wurtzite AlN in P63mc, Mn on Al's site, charge 0, spin 2, about C3v symmetry, nucleus: Al with 4 N at 1.89 to 1.90 Å, 4.35 Å from the atom with the most spin, mean of 3 alike | HSE06 (remark: the isotropic part lacks core polarization) | isotropic hyperfine parameter a for ²⁷Al: 0.04 MHz | ²⁷Al anisotropic hyperfine constant b (A∥ = a + 2b): 0.25 MHz